Computed values

## tetragonal GaPSe4 (I-4), (001) biaxial strain, ε∥ = -3.6%, ε⊥ = 0
PET-OMat-S (machine-learned potential) results
energy relative to the unstrained cell: 7.096 meV/atom
mean in-plane stress, positive in tension: -1.230 GPa